{"formula": "reaction Ir(EtCp)(cod)* + O* → Ir(cod)* + cyclo[C(CH2CH3)(O)CHCHCHCH]* on Ir(100)", "case": "cod: 1,5-cyclooctadiene", "xc": "r2SCAN+rVV10//rev-vdW-DF2", "remark": "this method puts whole depositions too far uphill", "reaction energy relative to isolated adsorbed species, without coadsorbate interactions [eV]": -3.58}
{"formula": "decomposition of surface-bound CH3CH2CH to surface-bound CH3CH2C and hydrogen adatom on Rh(100)", "xc": "RPBE//rev-vdW-DF2", "remark": "not checked against measurements", "reaction energy relative to isolated adsorbed species, without coadsorbate interactions [eV]": -0.70}